Relaxed structures from a DFT study of an ordered monolayer of the amine C10H6F17N (R-NH2 → RNH2*, R = 1H,1H,2H,2H-perfluorodecyl) on bare monoclinic ZrO2(001)

They can include metastable forms, forms that only their symmetry keeps from distorting, and reference structures, such as a clean host or a free molecule. Many lattices were held, and may come from another functional. Learned potentials proposed many of the starting structures, and made any amorphous part.

A slab (10 C, 17 F, 6 H, 1 N, 16 O and 8 Zr atoms), relaxed in rev-vdW-DF2 with the first 6 atoms held:
58
Lattice="5.1277 0 0 0 5.2321 0 0 0 42" pbc="T T F"
O 4.068 3.734 1
O 1.314 1.067 1.239
Zr 2.827 5.001 1.897
Zr 0.121 2.426 2.085
O 1.55 3.726 2.686
O 3.697 1.302 2.989
O 3.968 3.986 3.607
O 0.925 1.587 3.993
Zr 2.507 2.829 4.51
Zr 4.814 0.222 4.834
O 1.262 4.198 5.329
O 3.252 1.308 5.775
O 3.642 3.874 6.241
O 0.502 1.004 6.701
Zr 2.106 4.99 7.176
Zr 4.381 2.375 7.53
O 0.869 3.602 7.979
O 2.876 1.247 8.448
O 3.25 3.936 8.965
O 0.155 1.54 9.393
Zr 1.654 2.81 9.863
Zr 4.006 0.214 10.185
O 0.577 4.255 10.752
O 2.863 1.677 11.065
H 3.43 3.348 12.077
N 3.238 4.363 12.164
H 2.211 4.476 12.171
H 4.901 5.142 13.194
C 3.836 4.927 13.389
H 3.334 0.651 13.599
F 1.778 2.827 14.139
H 4.336 3.065 14.408
C 3.796 4.003 14.614
C 2.406 3.64 15.079
F 1.609 4.767 15.204
H 4.321 4.5 15.442
F 3.187 1.774 16.307
C 2.308 2.826 16.417
F 1.041 2.319 16.52
F 3.848 4.197 17.619
C 2.614 3.612 17.738
F 1.674 4.592 17.87
F 3.575 1.771 18.913
C 2.616 2.735 19.044
F 1.394 2.138 19.161
F 4.147 4.109 20.253
C 2.909 3.545 20.363
F 1.976 4.534 20.481
F 3.787 1.668 21.556
C 2.873 2.677 21.673
F 1.626 2.134 21.801
F 4.456 3.987 22.902
C 3.195 3.471 22.986
F 2.302 4.495 23.122
F 4.013 1.603 24.269
C 3.128 2.623 24.302
F 1.887 2.125 24.496
F 3.437 3.432 25.34

A slab (10 C, 17 F, 6 H, 1 N, 16 O and 8 Zr atoms), relaxed in rev-vdW-DF2 with the first 6 atoms held:
58
Lattice="5.1277 0 0 0 5.2321 0 0 0 42" pbc="T T F"
O 4.068 3.734 1
O 1.314 1.067 1.239
Zr 2.827 5.001 1.897
Zr 0.121 2.426 2.085
O 1.55 3.726 2.686
O 3.697 1.302 2.989
O 3.971 3.985 3.606
O 0.924 1.59 3.997
Zr 2.512 2.827 4.508
Zr 4.818 0.218 4.835
O 1.272 4.205 5.32
O 3.252 1.305 5.78
O 3.65 3.87 6.24
O 0.497 0.989 6.709
Zr 2.111 4.987 7.173
Zr 4.38 2.369 7.531
O 0.894 3.571 7.953
O 2.872 1.243 8.456
O 3.27 3.935 8.965
O 0.143 1.543 9.404
Zr 1.666 2.807 9.847
Zr 4.007 0.216 10.199
O 0.607 4.266 10.7
O 2.864 1.683 11.079
H 3.312 3.311 12.056
N 3.52 4.308 12.281
H 4.46 4.287 12.695
H 1.612 5.049 12.66
C 2.54 4.879 13.223
H 2.919 0.628 13.542
H 1.752 3.059 14.16
C 2.292 3.98 14.442
H 3.245 3.682 14.905
F 0.252 5.106 14.96
C 1.482 4.714 15.489
F 2.129 0.643 15.861
F 0.253 2.93 16.453
C 1.204 3.867 16.776
F 2.362 3.216 17.094
F 4.807 0.229 17.656
C 0.732 4.673 18.034
F 1.767 0.235 18.436
F 4.277 3.122 18.921
C 0.289 3.789 19.259
F 1.274 2.878 19.509
F 4.246 0.364 20.286
C 0.02 4.61 20.576
F 1.19 5.181 20.981
F 3.389 3.208 21.398
C 4.584 3.753 21.769
F 0.34 2.743 22.029
F 3.449 0.32 22.86
C 4.352 4.555 23.096
F 0.399 5.111 23.51
F 2.62 3.127 23.978
C 3.802 3.701 24.29
F 4.68 2.738 24.641
F 3.618 4.526 25.345

A slab (10 C, 17 F, 6 H, 1 N, 16 O and 8 Zr atoms), relaxed in rev-vdW-DF2 with the first 6 atoms held:
58
Lattice="5.1277 0 0 0 5.2321 0 0 0 42" pbc="T T F"
O 4.068 3.734 1
O 1.314 1.067 1.239
Zr 2.827 5.001 1.897
Zr 0.121 2.426 2.085
O 1.55 3.726 2.686
O 3.697 1.302 2.989
O 3.972 3.985 3.607
O 0.923 1.591 4
Zr 2.513 2.827 4.509
Zr 4.819 0.217 4.837
O 1.276 4.208 5.32
O 3.253 1.307 5.782
O 3.654 3.872 6.24
O 0.496 0.986 6.714
Zr 2.114 4.989 7.175
Zr 4.384 2.374 7.533
O 0.901 3.568 7.948
O 2.872 1.248 8.461
O 3.271 3.941 8.965
O 0.143 1.553 9.408
Zr 1.672 2.811 9.849
Zr 4.003 0.228 10.198
O 0.603 4.274 10.68
O 2.871 1.694 11.092
H 3.551 3.301 12.045
N 3.575 4.315 12.283
H 1.553 4.285 12.743
H 4.49 4.479 12.719
C 2.479 4.635 13.219
H 2.393 0.499 13.292
H 3.103 2.989 14.516
C 2.634 3.984 14.6
F 4.653 5.225 14.98
H 1.649 3.837 15.069
C 3.441 4.835 15.556
F 2.763 0.772 15.833
F 4.665 3.097 16.58
C 3.768 4.092 16.892
F 2.608 3.508 17.322
F 0.391 0.29 17.625
C 4.357 4.949 18.065
F 3.464 0.703 18.367
F 0.428 3.151 19.09
C 4.65 4.131 19.38
F 3.484 3.549 19.785
F 1.262 0.325 20.179
C 0.085 4.989 20.574
F 4.316 0.747 20.858
F 1.255 3.184 21.621
C 0.345 4.167 21.891
F 4.302 3.587 22.288
F 2.08 0.351 22.737
C 0.89 5.017 23.09
F 5.124 0.775 23.386
F 2.002 3.198 24.219
C 1.13 4.212 24.413
F 5.098 3.712 24.89
F 1.648 5.058 25.331

A slab (20 C, 34 F, 12 H, 2 N, 48 O and 24 Zr atoms), relaxed in rev-vdW-DF2 with the first 18 atoms held:
140
Lattice="-10.2553 5.2321 0 -5.1277 -5.2321 0 0 0 42" pbc="T T F"
O -11.315 -1.499 1
O -6.187 -1.498 1
O -11.315 3.734 1
O -14.069 1.067 1.239
O -8.942 1.067 1.239
O -3.814 1.067 1.239
Zr -12.556 -0.231 1.897
Zr -7.429 -0.231 1.897
Zr -2.301 -0.231 1.897
Zr -5.007 -2.806 2.085
Zr -10.134 2.426 2.085
Zr -5.007 2.426 2.085
O -8.705 -1.506 2.686
O -3.577 -1.506 2.686
O -8.705 3.726 2.686
O -6.558 -3.93 2.989
O -11.686 1.302 2.989
O -6.558 1.302 2.989
O -11.409 -1.246 3.612
O -6.288 -1.234 3.589
O -11.41 3.976 3.602
O -4.194 -3.649 3.988
O -9.333 1.57 4.013
O -4.211 1.594 3.994
Zr -7.746 -2.403 4.49
Zr -2.609 -2.413 4.506
Zr -7.73 2.803 4.514
Zr -5.416 -5.027 4.814
Zr -5.461 0.235 4.838
Zr -10.563 0.2 4.863
O -3.859 -1.012 5.303
O -8.984 4.169 5.33
O -9.009 -1.076 5.385
O -6.988 -3.939 5.728
O -12.135 1.282 5.782
O -7.035 1.275 5.779
O -11.723 -1.392 6.239
O -6.6 -1.361 6.168
O -1.489 -1.392 6.237
O -4.622 -4.255 6.679
O -4.628 1.05 6.724
O -9.783 0.964 6.782
Zr -3.001 -0.201 7.108
Zr -13.281 -0.29 7.167
Zr -8.119 -0.26 7.188
Zr -5.831 -2.825 7.452
Zr -11.044 2.349 7.557
Zr -5.817 2.449 7.64
O -4.247 -1.558 7.929
O -9.455 3.581 7.977
O -9.367 -1.568 8.148
O -7.364 -3.934 8.341
O -12.647 1.306 8.432
O -7.388 1.261 8.484
O -6.915 -1.31 8.811
O -12.162 -1.26 8.872
O -1.869 -1.267 9.009
O -5.02 -3.593 9.353
O -10.246 1.55 9.597
O -4.992 1.641 9.555
Zr -8.307 -2.701 9.805
Zr -8.538 2.752 9.829
Zr -3.627 -2.223 9.858
Zr -0.831 0.062 10.183
Zr -6.37 0.195 10.23
Zr -11.818 0.427 10.234
O -9.24 4.457 10.63
O -4.773 -0.935 10.801
O -7.305 -3.938 11.017
O -7.431 1.716 11.098
H -8.826 -0.418 11.151
O -12.844 1.869 11.157
N -8.035 -1.066 11.293
O -11.172 -0.854 11.583
H -11.372 -1.762 11.888
H -1.867 -1.832 12.085
N -1.301 -0.986 12.305
H -6.066 -2.174 12.61
C -8.126 -1.463 12.722
H -8.736 -2.378 12.839
H -1.943 -0.324 12.757
H -14.199 0.116 12.817
H -9.941 2.99 12.786
F -5.744 0.432 13.089
H -8.647 -0.677 13.293
C -10.524 3.788 13.27
C -6.759 -1.755 13.354
C -14.713 -0.311 13.693
F -4.006 -1.651 14.029
C -6.12 -0.549 14.008
F -7.802 3.387 14.008
F -12.054 0.832 14.139
H -5.009 -4.742 14.209
H -6.884 -2.5 14.156
H -11.012 3.352 14.157
F -3.119 0.694 14.51
C -13.662 -0.858 14.638
C -4.854 -0.926 14.831
F -7.004 0.051 14.876
C -12.683 0.221 15.194
C -4.032 0.264 15.452
F -9.675 0.915 15.495
F -10.94 -1.357 15.63
F -4.85 1.303 15.749
F -9.134 3.785 15.74
F -5.275 -1.742 15.848
F -13.447 1.161 15.838
C -11.591 -0.297 16.194
F -6.159 -4.609 16.35
F -2.687 -1.375 16.523
C -10.5 0.774 16.573
C -3.249 -0.151 16.746
F -11.104 1.971 16.829
F -7.664 -3.117 17.01
F -7.675 1.512 17.059
C -2.106 0.831 17.172
F -12.218 -0.721 17.329
F -9.165 -0.881 17.642
F -4.143 -0.236 17.772
C -9.652 0.382 17.837
C -8.449 1.338 18.167
F -5.224 -2.812 18.354
F -14.676 0.35 18.457
F -8.964 2.545 18.546
C -1.649 0.631 18.666
F -5.627 2.185 18.731
F -6.872 -0.317 18.867
F -10.48 0.381 18.922
C -5.351 -4.027 18.964
F -1.639 -0.704 18.952
C -7.513 0.806 19.309
F -2.557 1.249 19.475
C -6.405 1.81 19.771
F -6.944 2.911 20.336
F -8.257 0.486 20.407
C -5.028 -3.822 20.479
F -3.723 -3.49 20.6
F -5.627 1.189 20.688
F -5.774 -2.83 21.007
F -5.256 -4.964 21.167

A slab (20 C, 34 F, 12 H, 2 N, 48 O and 24 Zr atoms), relaxed in rev-vdW-DF2 with the first 18 atoms held:
140
Lattice="-10.2553 5.2321 0 -5.1277 -5.2321 0 0 0 42" pbc="T T F"
O -11.315 -1.499 1
O -6.187 -1.498 1
O -11.315 3.734 1
O -14.069 1.067 1.239
O -8.942 1.067 1.239
O -3.814 1.067 1.239
Zr -12.556 -0.231 1.897
Zr -7.429 -0.231 1.897
Zr -2.301 -0.231 1.897
Zr -5.007 -2.806 2.085
Zr -10.134 2.426 2.085
Zr -5.007 2.426 2.085
O -8.705 -1.506 2.686
O -3.577 -1.506 2.686
O -8.705 3.726 2.686
O -6.558 -3.93 2.989
O -11.686 1.302 2.989
O -6.558 1.302 2.989
O -11.415 -1.245 3.628
O -6.281 -1.233 3.573
O -11.411 3.975 3.602
O -4.192 -3.653 3.984
O -9.335 1.572 4.016
O -4.213 1.596 3.997
Zr -7.742 -2.399 4.481
Zr -2.61 -2.414 4.504
Zr -7.727 2.795 4.527
Zr -5.416 -5.027 4.812
Zr -5.459 0.228 4.835
Zr -10.562 0.203 4.871
O -3.852 -1.01 5.302
O -8.993 4.152 5.34
O -9.001 -1.06 5.369
O -6.988 -3.941 5.723
O -12.137 1.286 5.782
O -7.04 1.261 5.787
O -6.59 -1.369 6.124
O -1.481 -1.385 6.241
O -11.738 -1.404 6.285
O -4.611 -4.261 6.667
O -4.639 1.036 6.734
O -9.787 0.978 6.793
Zr -2.996 -0.191 7.115
Zr -13.295 -0.303 7.164
Zr -8.101 -0.259 7.173
Zr -5.835 -2.818 7.433
Zr -11.044 2.364 7.548
Zr -5.806 2.411 7.701
O -4.238 -1.557 7.925
O -9.46 3.59 8.017
O -9.365 -1.571 8.094
O -7.343 -3.939 8.342
O -12.644 1.303 8.413
O -7.454 1.265 8.531
O -6.861 -1.316 8.707
O -1.904 -1.261 9.028
O -12.169 -1.248 8.984
O -4.992 -3.581 9.338
O -10.31 1.573 9.643
O -5.032 1.688 9.572
Zr -8.31 -2.614 9.792
Zr -3.7 -2.139 9.875
Zr -8.581 2.762 9.885
Zr -0.878 0.119 10.17
Zr -11.898 0.493 10.184
Zr -6.534 0.169 10.276
O -9.281 4.457 10.697
O -4.861 -0.892 10.834
O -8.118 -0.991 10.947
O -7.297 -3.885 10.992
O -7.417 1.801 11.171
O -12.899 1.873 11.153
H -9.841 -0.933 11.445
N -10.813 -0.795 11.824
H -11.267 -1.727 11.856
H -11.883 3.252 12.016
N -1.364 -1.011 12.279
H -3.039 0.209 12.641
H -10.697 4.158 12.725
H -3.661 -2.213 13.139
C -2.382 -0.454 13.217
C -10.618 -0.221 13.193
H -9.539 -0.039 13.323
H -11.122 0.758 13.267
F -8.177 3.872 13.422
C -3.209 -1.55 13.896
F -5.135 -0.124 13.967
H -1.864 0.166 13.964
H -10.85 -2.185 14.128
C -11.104 -1.129 14.327
F -5.999 -2.616 14.357
H -2.592 -2.173 14.562
C -12.598 -1.017 14.56
C -4.332 -0.96 14.721
F -12.941 0.293 14.853
F -10.268 3.503 15.08
H -10.602 -0.843 15.263
C -5.255 -2.046 15.359
F -7.821 2.014 15.369
C -7.974 3.326 15.736
F -8.29 -2.456 15.812
F -3.822 -0.189 15.754
F -4.456 -3.019 15.902
F -6.769 -0.351 16.136
C -9.456 3.53 16.189
C -6.208 -1.543 16.498
F -10.339 1.326 16.471
C -7.376 -2.544 16.827
F -7.171 3.58 16.816
F -9.575 4.748 16.782
F -6.87 -3.812 16.866
F -1.804 -1.643 17.214
C -9.972 2.433 17.193
F -4.977 1.831 17.46
F -5.448 -1.345 17.614
F -12.738 1.118 17.776
F -8.968 2.086 18.043
C -11.203 2.915 18.04
F -8.642 -1.008 18.135
C -8.112 -2.27 18.187
C -4.137 1.953 18.528
C -11.987 1.748 18.725
F -3.57 0.739 18.785
F -10.755 3.759 19.012
F -4.757 -4.014 19.241
F -7.204 -2.338 19.2
F -11.088 0.859 19.238
F -10.977 -1.857 19.382
F -6.64 0.665 19.402
F -3.26 -1.827 19.543
C -5.003 2.378 19.767
C -12.931 2.22 19.885
C -14.079 1.212 20.216
F -13.583 -0.04 20.353
C -5.882 1.233 20.367
F -9.327 -2.389 20.766
F -5.122 0.283 20.95
F -12.188 2.403 21.011
F -6.7 1.765 21.303
F -4.412 -3.655 21.375

A slab (20 C, 34 F, 12 H, 2 N, 48 O and 24 Zr atoms), relaxed in rev-vdW-DF2 with the first 18 atoms held:
140
Lattice="-10.2553 5.2321 0 -5.1277 -5.2321 0 0 0 42" pbc="T T F"
O -11.315 -1.499 1
O -6.187 -1.498 1
O -11.315 3.734 1
O -14.069 1.067 1.239
O -8.942 1.067 1.239
O -3.814 1.067 1.239
Zr -12.556 -0.231 1.897
Zr -7.429 -0.231 1.897
Zr -2.301 -0.231 1.897
Zr -5.007 -2.806 2.085
Zr -10.134 2.426 2.085
Zr -5.007 2.426 2.085
O -8.705 -1.506 2.686
O -3.577 -1.506 2.686
O -8.705 3.726 2.686
O -6.558 -3.93 2.989
O -11.686 1.302 2.989
O -6.558 1.302 2.989
O -11.415 -1.247 3.626
O -6.283 -1.236 3.581
O -11.409 3.973 3.602
O -4.193 -3.652 3.985
O -9.33 1.572 4.009
O -4.209 1.591 3.994
Zr -7.742 -2.405 4.484
Zr -2.607 -2.417 4.506
Zr -7.738 2.807 4.524
Zr -5.415 -5.03 4.816
Zr -5.458 0.23 4.833
Zr -10.562 0.207 4.863
O -3.855 -1.014 5.304
O -8.988 4.166 5.344
O -9.008 -1.072 5.372
O -6.988 -3.941 5.73
O -12.129 1.287 5.776
O -7.026 1.282 5.786
O -6.599 -1.365 6.147
O -1.48 -1.387 6.242
O -11.738 -1.383 6.282
O -4.614 -4.253 6.669
O -4.636 1.035 6.728
O -9.769 0.979 6.766
Zr -3.004 -0.219 7.115
Zr -13.29 -0.271 7.19
Zr -8.121 -0.268 7.177
Zr -5.846 -2.832 7.443
Zr -11.022 2.357 7.56
Zr -5.833 2.421 7.63
O -4.252 -1.579 7.925
O -9.433 3.598 8.019
O -9.384 -1.578 8.104
O -7.386 -3.936 8.34
O -12.622 1.313 8.417
O -7.406 1.253 8.493
O -6.892 -1.341 8.76
O -12.153 -1.254 8.998
O -1.906 -1.262 9.008
O -5.005 -3.638 9.338
O -5.012 1.636 9.542
O -10.235 1.568 9.559
Zr -8.335 -2.674 9.767
Zr -3.652 -2.239 9.853
Zr -8.558 2.765 9.898
Zr -0.903 0.081 10.2
Zr -6.415 0.195 10.208
Zr -11.753 0.436 10.247
O -9.401 4.363 10.735
O -4.809 -0.942 10.793
O -7.32 -3.857 10.996
O -8.133 -0.975 10.993
O -7.409 1.695 11.135
O -12.819 1.844 11.136
H -8.977 -0.606 11.366
H -10.992 -1.727 11.752
N -10.933 -0.701 11.831
H -11.928 3.255 12.056
N -1.442 -0.996 12.308
H -3.142 0.204 12.631
H -10.785 4.197 12.775
H -3.753 -2.222 13.105
C -2.49 -0.452 13.219
C -10.665 -0.313 13.221
H -9.575 -0.293 13.433
H -11.017 0.722 13.386
F -8.378 3.812 13.415
C -3.32 -1.56 13.873
F -5.266 -0.167 13.891
H -1.998 0.168 13.982
H -5.971 2.934 14.027
F -6.089 -2.673 14.315
C -11.276 -1.239 14.287
H -2.711 -2.183 14.546
C -12.762 -1.056 14.519
C -4.463 -0.978 14.675
F -13.064 0.273 14.777
F -10.449 3.535 15.089
H -10.773 -1.05 15.248
C -5.375 -2.065 15.32
F -8.001 2.011 15.413
F -8.417 -2.518 15.737
F -3.981 -0.181 15.7
C -8.146 3.339 15.733
F -4.568 -3.008 15.898
F -6.936 -0.383 16.015
C -9.625 3.557 16.188
C -6.359 -1.551 16.425
F -10.514 1.355 16.482
F -6.985 -3.823 16.835
C -7.513 -2.565 16.764
F -7.347 3.624 16.809
F -9.73 4.779 16.777
F -1.975 -1.612 17.224
C -10.143 2.464 17.197
F -5.163 1.894 17.394
F -5.625 -1.304 17.549
F -12.908 1.151 17.804
F -8.781 -1.004 18.039
F -9.138 2.12 18.048
C -11.369 2.949 18.047
C -8.265 -2.269 18.112
C -4.302 1.966 18.449
F -3.754 0.734 18.66
C -12.15 1.786 18.743
F -10.916 3.798 19.014
F -7.366 -2.332 19.134
F -6.895 0.794 19.244
F -4.915 -3.985 19.303
F -11.248 0.9 19.255
F -11.038 -1.789 19.408
F -3.425 -1.79 19.559
C -5.139 2.363 19.717
C -13.084 2.265 19.907
C -6.1 1.244 20.24
C -3.967 -3.978 20.264
F -13.718 0.005 20.403
F -9.434 -2.537 20.746
F -5.409 0.207 20.756
F -12.33 2.465 21.023
F -6.88 1.769 21.212
F -4.54 -3.607 21.429

A slab (20 C, 34 F, 12 H, 2 N, 48 O and 24 Zr atoms), relaxed in rev-vdW-DF2 with the first 18 atoms held:
140
Lattice="-10.2553 5.2321 0 -5.1277 -5.2321 0 0 0 42" pbc="T T F"
O -11.315 -1.499 1
O -6.187 -1.498 1
O -11.315 3.734 1
O -14.069 1.067 1.239
O -8.942 1.067 1.239
O -3.814 1.067 1.239
Zr -12.556 -0.231 1.897
Zr -7.429 -0.231 1.897
Zr -2.301 -0.231 1.897
Zr -5.007 -2.806 2.085
Zr -10.134 2.426 2.085
Zr -5.007 2.426 2.085
O -8.705 -1.506 2.686
O -3.577 -1.506 2.686
O -8.705 3.726 2.686
O -6.558 -3.93 2.989
O -11.686 1.302 2.989
O -6.558 1.302 2.989
O -11.41 -1.246 3.611
O -6.288 -1.233 3.589
O -11.411 3.976 3.603
O -4.195 -3.648 3.988
O -9.334 1.571 4.013
O -4.211 1.594 3.994
Zr -7.746 -2.403 4.49
Zr -2.61 -2.412 4.507
Zr -7.731 2.803 4.514
Zr -5.417 -5.026 4.815
Zr -5.462 0.235 4.838
Zr -10.564 0.2 4.862
O -3.859 -1.012 5.305
O -8.985 4.17 5.329
O -9.009 -1.075 5.383
O -6.989 -3.938 5.729
O -12.136 1.282 5.782
O -7.036 1.275 5.779
O -11.723 -1.392 6.237
O -6.6 -1.361 6.168
O -1.491 -1.393 6.239
O -4.622 -4.254 6.68
O -4.629 1.05 6.725
O -9.785 0.964 6.781
Zr -3.002 -0.2 7.11
Zr -13.282 -0.29 7.166
Zr -8.12 -0.26 7.187
Zr -5.83 -2.823 7.454
Zr -11.046 2.348 7.557
Zr -5.819 2.448 7.638
O -4.247 -1.556 7.933
O -9.457 3.58 7.975
O -9.369 -1.569 8.145
O -7.363 -3.933 8.342
O -12.649 1.306 8.433
O -7.392 1.261 8.484
O -6.915 -1.308 8.81
O -12.167 -1.259 8.865
O -1.871 -1.265 9.015
O -5.02 -3.589 9.357
O -10.247 1.548 9.599
O -4.995 1.642 9.553
Zr -8.311 -2.698 9.803
Zr -8.542 2.755 9.825
Zr -3.628 -2.219 9.865
Zr -0.834 0.068 10.187
Zr -6.373 0.196 10.231
Zr -11.823 0.428 10.233
O -9.243 4.46 10.627
O -4.778 -0.93 10.807
O -7.31 -3.932 11.019
H -8.836 -0.408 11.128
O -7.428 1.727 11.095
O -12.843 1.872 11.162
N -8.048 -1.057 11.282
O -11.194 -0.886 11.559
H -11.397 -1.811 11.811
H -1.877 -1.81 12.094
N -1.296 -0.975 12.314
H -6.101 -2.173 12.619
C -8.158 -1.453 12.71
H -8.778 -2.363 12.819
H -1.924 -0.304 12.775
H -14.107 0.026 12.844
H -9.944 2.979 12.769
F -5.816 0.442 13.102
H -8.681 -0.663 13.275
C -10.518 3.775 13.267
C -6.8 -1.755 13.357
C -14.695 -0.339 13.702
F -4.023 -1.583 13.981
C -6.169 -0.551 14.018
H -4.996 -4.723 14.133
H -11.008 3.329 14.149
H -6.936 -2.5 14.156
F -11.802 0.38 14.193
F -7.981 3.23 14.303
F -3.282 0.826 14.488
C -4.883 -0.913 14.816
C -8.622 4.366 14.761
F -7.051 0.03 14.9
C -12.665 0.142 15.231
C -4.103 0.287 15.457
F -13.3 1.317 15.541
F -5.254 -1.771 15.819
F -9.568 0.094 15.848
F -4.972 1.248 15.862
F -9.331 4.008 15.897
F -6.288 -4.283 16.204
F -11.442 -1.606 16.325
F -2.524 -1.262 16.337
F -10.812 1.853 16.395
C -11.827 -0.307 16.48
C -3.216 -0.134 16.679
C -10.535 0.552 16.698
F -7.917 -3.046 17.072
C -2.183 0.964 17.113
F -8.219 1.914 17.385
F -12.607 -0.207 17.597
F -4.033 -0.409 17.733
F -7.708 -0.176 17.934
F -4.478 -3.824 18.048
C -9.983 0.505 18.168
C -8.47 0.909 18.269
C -1.591 0.739 18.55
F -1.189 -0.562 18.647
F -5.915 -2.265 18.712
F -10.122 -0.759 18.661
C -5.514 -3.557 18.891
F -10.724 1.364 18.93
F -5.833 1.846 18.861
F -2.577 0.974 19.465
C -8.044 1.401 19.693
C -6.497 1.365 19.938
F -8.466 2.687 19.854
F -6.079 0.105 20.182
C -4.959 -3.678 20.348
F -3.885 -2.861 20.457
F -14.825 0.287 20.608
F -8.633 0.615 20.643
F -6.199 2.131 21.01
F -5.88 -3.302 21.259

A slab (20 C, 34 F, 12 H, 2 N, 48 O and 24 Zr atoms), relaxed in rev-vdW-DF2 with the first 18 atoms held:
140
Lattice="-10.2553 5.2321 0 -5.1277 -5.2321 0 0 0 42" pbc="T T F"
O -11.315 -1.499 1
O -6.187 -1.498 1
O -11.315 3.734 1
O -14.069 1.067 1.239
O -8.942 1.067 1.239
O -3.814 1.067 1.239
Zr -12.556 -0.231 1.897
Zr -7.429 -0.231 1.897
Zr -2.301 -0.231 1.897
Zr -5.007 -2.806 2.085
Zr -10.134 2.426 2.085
Zr -5.007 2.426 2.085
O -8.705 -1.506 2.686
O -3.577 -1.506 2.686
O -8.705 3.726 2.686
O -6.558 -3.93 2.989
O -11.686 1.302 2.989
O -6.558 1.302 2.989
O -11.417 -1.243 3.613
O -6.285 -1.247 3.604
O -11.417 3.984 3.612
O -4.2 -3.648 3.991
O -9.332 1.592 3.995
O -4.202 1.589 3.992
Zr -7.748 -2.4 4.508
Zr -2.622 -2.402 4.515
Zr -7.753 2.835 4.512
Zr -5.44 -5.01 4.833
Zr -10.572 0.229 4.837
Zr -5.441 0.223 4.829
O -8.991 -1.022 5.323
O -3.866 -1.034 5.331
O -8.998 4.197 5.341
O -7.001 -3.923 5.77
O -12.131 1.314 5.781
O -7 1.317 5.771
O -6.611 -1.355 6.233
O -1.485 -1.355 6.259
O -11.745 -1.342 6.25
O -4.62 -4.221 6.694
O -9.753 1.01 6.709
O -4.628 1.003 6.694
Zr -13.285 -0.234 7.192
Zr -8.146 -0.238 7.171
Zr -3.024 -0.239 7.18
Zr -5.875 -2.857 7.523
Zr -11.001 2.376 7.545
Zr -5.866 2.391 7.511
O -9.371 -1.641 7.953
O -4.263 -1.627 7.988
O -9.379 3.601 8.003
O -7.373 -3.982 8.432
O -7.369 1.261 8.443
O -12.507 1.251 8.456
O -7 -1.282 8.944
O -12.119 -1.298 9.001
O -1.9 -1.292 8.997
O -4.966 -3.717 9.381
O -10.112 1.55 9.416
O -4.958 1.543 9.366
Zr -8.562 -2.413 9.856
Zr -3.501 -2.421 9.872
Zr -8.59 2.801 9.883
Zr -6.219 0.253 10.136
Zr -11.367 0.214 10.217
Zr -1.115 0.204 10.21
O -9.625 -0.958 10.691
O -4.689 -1.021 10.741
O -9.652 4.23 10.762
O -7.395 -3.585 11.034
O -7.393 1.593 11.099
O -12.566 1.653 11.076
H -1.904 -1.944 12.077
H -6.834 3.277 12.055
N -11.761 -0.962 12.299
N -1.746 -0.933 12.27
H -3.308 0.426 12.643
H -10.8 -0.988 12.663
H -11.079 4.315 12.72
H -4.221 -1.943 12.817
H -13.58 -0.041 12.75
C -2.776 -0.365 13.186
C -12.724 -0.455 13.299
F -5.564 0.15 13.646
C -3.766 -1.425 13.676
H -8.528 2.852 13.684
F -6.664 -2.269 13.885
H -12.25 0.371 13.852
H -2.268 0.105 14.041
H -3.282 -2.166 14.328
C -8.07 3.677 14.259
C -4.897 -0.776 14.44
F -10.054 4.963 14.537
H -7.238 3.252 14.844
C -5.964 -1.788 14.962
F -10.662 2.454 15.123
F -9.038 -2.089 15.237
C -9.097 4.223 15.227
F -5.303 -2.837 15.545
F -4.411 -0.078 15.532
F -7.46 -0.019 15.566
C -6.969 -1.214 16.018
C -9.871 3.133 16.027
F -13.638 -0.148 16.131
C -8.194 -2.157 16.314
F -7.747 -3.438 16.45
F -8.969 2.247 16.54
F -2.598 -2.461 16.577
F -5.792 2.217 16.806
F -1.048 -0.358 16.852
F -6.28 -0.995 17.174
C -10.761 3.674 17.209
F -9.489 -0.521 17.451
C -9.002 -1.791 17.608
C -11.941 2.712 17.594
F -11.456 1.438 17.686
C -5.075 2.483 17.939
F -4.407 -3.316 18.195
F -12.056 -1.311 18.346
F -9.948 3.868 18.286
F -4.569 1.31 18.417
F -8.164 -1.825 18.683
F -2.881 -0.886 18.833
C -2.418 -2.168 18.935
F -7.492 1.164 18.895
C -6.067 3.09 18.998
C -3.624 -3.116 19.294
F -13.367 0.914 19.69
C -6.918 2.027 19.766
F -5.256 -1.501 19.949
F -10.508 -1.419 19.931
F -6.33 -4.102 19.989
F -11.775 2.992 19.958
C -4.545 -2.559 20.434
F -7.892 2.662 20.455
F -6.155 1.334 20.636
C -5.58 -3.592 20.994
F -3.775 -2.135 21.478
F -4.964 -4.603 21.64
F -6.395 -2.955 21.863
